Calculated properties

Within optB86b-vdW, a neutral C vacancy in HfC (I4/mmm) (under +1% of biaxial strain in the (001) plane, 32-atom cell, Hf-rich) (remark: doubtful: it includes the strain energy of another functional's geometry) is found to have a formation energy of -0.54 eV.
Within DFT-PBEsol, an Y-for-Mg substitution (YMg) (site 2 of 3) in ordered Mg0.375Zn0.625O (Pm) (substituted fraction x = 1/6) is found to have a substitution energy of -0.71 eV.
The (11-20) surface of Al2PAs (P3m1) (4.0 Å film) was studied in DFT-PBE, where its electron affinity equals 3.72 eV.
Within DFT-PBE, a neutral Zr vacancy (VZr) in ordered Zr0.5Ti0.5N (P4/mmm) (periodic cell with 32 atoms) is found to have a density of states within about 0.4 eV of the Fermi level of 0.404 states/eV per atom.
RuCuAl2 (P4/mmm) was studied in DFT (LDA), where its density of states within about 0.2 eV of the Fermi level equals 0.310 states/eV per atom and its mean Fermi velocity equals 6.474 10⁵ m/s.
Within DFT-PBEsol, a (110)-oriented surface of SrPdPtAs2 (P4/nmm) (4.4 Å thick film) is found to have a density of states within about 0.2 eV of the Fermi level of 0.591 states/eV per atom.
Within DFT-PBE, elemental silicon-II is found to have a density of states within about 0.4 eV of the Fermi level of 0.389 states/eV per atom.
The (100) surface of HfGeO4 (I-4m2) (3.8 Å film) was studied in DFT-PBEsol, where its surface energy equals 0.86 J/m².
A neutral Si vacancy (VSi) (4-fold site) in carborundum (SiC) (C2/m) (48-atom host supercell, Si-rich regime) was studied in r²SCAN+D3(BJ), where its formation energy equals 2.53 eV.
A Hg-for-Zn substitution (HgZn) in Zn2Al5 (C2/m) (substituted fraction x = 1/10) was studied in DFT (LDA) (remark: doubtful: it includes the strain energy of another functional's geometry), where its substitution energy equals 0.21 eV.
Within DFT-PBE, a (110)-oriented surface of half-Heusler NiMnSb (F-43m) (8.4 Å thick film) is found to have a work function of 4.37 eV.
K2WBr3Cl3 (Fmm2) was studied in DFT-PBEsol (remark: doubtful), where its density of states within about 0.4 eV of the Fermi level equals 0.742 states/eV per atom.